Calculated properties

Cs2HgZnP2 [C2/m] / HSE06 hybrid DFT / atomic volume: 37.5 Å3/atom